formula  space group  system  theory  result
monoclinic ZrO$_{2}$  -  Y on the Zr site neighboring Ta on the Zr site, charge +1, spin 1/2, about C1 symmetry, nucleus: O with 3 Zr at 2.03 to 2.18 Å, 2.77 Å from the atom with the most spin  hybrid DFT (HSE06)  isotropic ¹⁷O HFCC -9.61 MHz; ¹⁷O dipolar hyperfine coupling T (A∥ = a$_{iso}$ + 2T) -9.56 MHz; oxygen-17 quadrupole coupling constant (QCC) -1.32 MHz; quadrupole asymmetry parameter 0.76; Voronoi spin population of the atom 0.055 electrons; s-projected spin magnetization within the atom's PAW sphere 0.002 electrons
hexagonal La$_{2}$O$_{3}$  P-3m1, trigonal  Ni on the La site, charge -2, spin 1/2, about C1 symmetry, nucleus: O with 1 Ni at 1.94 Å and 3 La at 2.37 to 2.43 Å, 1.94 Å from the atom with the most spin, mean of 2 alike  PBEsol on HSE06 geometries  isotropic ¹⁷O HFCC -4.01 MHz; ¹⁷O dipolar hyperfine coupling T (A∥ = a$_{iso}$ + 2T) -4.73 MHz; oxygen-17 quadrupole coupling constant (QCC) -2.93 MHz; Voronoi spin population of the atom 0.024 electrons
θ-Al$_{2}$O$_{3}$  C2/m, monoclinic  Hf on the Al site neighboring F on the O site, charge -1, spin 1/2, on the O site with 3 Al at a mean 1.83 Å and the Al site with 6 O at a mean 1.93 Å, about C1 symmetry, nucleus: O with 3 Al at 1.74 to 1.87 Å, 3.46 Å from the atom with the most spin  hybrid DFT (HSE06)  isotropic ¹⁷O HFCC -23.7 MHz; ¹⁷O dipolar hyperfine coupling T (A∥ = a$_{iso}$ + 2T) -2.36 MHz; oxygen-17 quadrupole coupling constant (QCC) 4.07 MHz; quadrupole asymmetry parameter 0.32; Voronoi spin population of the atom 0.019 electrons; s-projected spin magnetization within the atom's PAW sphere 0.003 electrons
rutile TiO$_{2}$  P4$_{2}$/mnm, tetragonal  Cr on the Ti site, charge 0, spin 1, about C2 symmetry, nucleus: O with 2 Ti at 1.90 to 2.01 Å and 1 Cr at 1.93 Å, 1.93 Å from the atom with the most spin, mean of 2 alike  hybrid DFT (HSE06)  isotropic ¹⁷O HFCC 2.35 MHz; ¹⁷O dipolar hyperfine coupling T (A∥ = a$_{iso}$ + 2T) -2.03 MHz; oxygen-17 quadrupole coupling constant (QCC) -2.77 MHz; quadrupole asymmetry parameter 0.72; Voronoi spin population of the atom 0.006 electrons; s-projected spin magnetization within the atom's PAW sphere -0.001 electrons